DFT results

According to r2SCAN+rVV10, Rb2CoSe2 [Ibam] has a magnetic moment of 0.00 μB per atom.
At the r2SCAN meta-GGA level, KLaMg3TiSb2TeO15 [P-3] shows an atomic volume of 12.8 Å^3/atom.
At the r2SCAN+U level, La23GdCu7AuO48 [P1] shows a D_calc of 6.64 g/cm³ and a formation energy with respect to competing phases of 10 meV atom⁻¹.
According to r2SCAN meta-GGA, Zr15SbO7N17 [P1] has a heat of formation of -2.16 eV per atom.
According to RPBE, the (010) surface of MoGa2 [Cmcm] has a DFT-RPBE adsorption energy E_ads of H of -0.14 eV.
According to r2SCAN meta-GGA, NaAg3Ti4O12 [Im-3] has a magnetic moment of 0.00 μB per atom.
According to r2SCANh, Be3ScN3 [P6_3/mmc] has a heat of formation of -1.42 eV per atom.
According to r2SCAN meta-GGA, Y3NiPd [R-3] has a magnetic moment of 0.03 μB per atom.
At the r2SCAN meta-GGA level, SrPd4B [P6/mmm] shows a shear elastic modulus of 48 GPa and a modulus of elasticity of 129 GPa.
According to r2SCAN meta-GGA, La2Rh3Si [R-3m] has a D_calc of 9.18 g/cm³, a formation energy with respect to competing phases of 63 meV atom⁻¹, an atomization energy per atom of 5.72 eV per atom and a total DOS at the Fermi energy of 0.46 per eV per atom.
At the r2SCAN meta-GGA level, BaHfSi3O9 [P-6c2] (remark: with most of the surface rearranged) shows a formation energy at a particle size of 5 nm of -3.149 eV per atom.
At the r2SCAN meta-GGA level, Ba2GaTaO6 [Fm-3m] shows a magnetic moment of 0.00 μB per atom.
According to r2SCAN meta-GGA, the MgNb2Se4 (100) surface [Pbcn] (remark: may be polar) has a surface energy σ of 0.85 J m⁻².
According to PBEsol, for its lowest face, Ba4As3 [I-43d] has a surface energy γ of 0.34 J m⁻² and a work function Φ of 2.26 eV.
According to r2SCAN meta-GGA, YZrNi2 [Amm2] has a bulk modulus K of 103 GPa.
According to DFT (PBEsol), KLiAu [P4/nmm] has a magnetic moment of 0.00 μB per atom.
At the r2SCAN meta-GGA level, the (104) surface of Hf5Pd3 [P4/mmm] shows a surface energy σ of 1.69 J m⁻².
According to r2SCAN meta-GGA, the Lu2Mg2Ga2HfGeO12 (101) surface [Ibca] has a surface energy σ of 1.61 J m⁻².
At the the study of adsorption in HSE06 (starting from r2SCAN's structures) level, the Zr15WN16 (10-10) surface [P-6m2] (remark: on one of two sides that nearly tie) shows an adsorption energy E_ads of H at the HSE06 level of -1.04 eV and a hydrogen adsorption energy minus nitrogen adsorption energy with the HSE06 hybrid functional of 0.49 eV.
At the HSE06 hybrid DFT level, RbNaCaLu4O8 [P2/c] shows a calculated E_gap of 5.44 eV.
According to r2SCAN meta-GGA, pyrochlore Lu2Ge2O7 [Fd-3m] has a heat of formation of -2.84 eV per atom.
According to DFT-LDA, ScHf3N4 [Pm-3m] has an atomic volume of 11.0 Å^3/atom.
According to r2SCAN meta-GGA, the Y5Ru2Rh2 (001) surface [I4/mmm] (remark: on (001), with the saddle 0.06 eV below the gas) has a H2 dissociation barrier starting from the gas-phase molecule at the r2SCAN level of 0 eV.
At the r2SCAN+rVV10 level, Cs36TlBr39 [Pmm2] shows a D_calc of 4.34 g/cm³, a formation energy with respect to competing phases of 29 meV atom⁻¹ and an atomization energy per atom of 3.12 eV per atom.
According to r2SCAN meta-GGA, SrCoAl [P4/nmm] has a bulk modulus K of 37 GPa.
According to r2SCAN meta-GGA, MgFeIr2 [P4/mmm] has a heat of formation of -0.31 eV per atom.
At the r2SCAN+U level, Cu3VO4 [P-1] shows an atomic volume of 11.5 Å^3/atom.
At the r2SCAN+rVV10 level, BiSnNb2S4 [P3m1] shows an atomic volume of 21.5 Å^3/atom.
At the r2SCAN+rVV10 level, NaAlSiTeSe2S [P1] shows a magnetic moment of 0.00 μB per atom.
According to r2SCAN+U, Ni3Cr2O6 [C2/m] has a Js of 0.00 T and an energy gain of the FM state over the most stable alternative spin configuration of -4.2 meV per magnetic atom.
According to HSE06 hybrid DFT, SbAs3S4F6 [Pbcm] has a calculated E_gap of 3.18 eV.
According to r2SCAN+rVV10, BaCdS2 [Pnma] has a magnetic moment of 0.00 μB per atom.